Computed values

## Co₃IrSi₄ (space group R3, No. 146)
optB88-vdW results
remark: doubtful: it includes the strain energy of another functional's geometry
formation energy from the elements: -0.47 eV per atom

## CsCl-type AuY
BLYP results
bulk modulus K: 84 GPa